Crystal	Space group	Functional	Remark	Energy relative to the composition-weighted average of SrMg2H6 and SrCd2H6 in their P-31m forms [meV per atom]
trigonal SrMgCdH6	P312, trigonal	PBEsol	doubtful: the cell and its end members may not have kept one structure	-3.484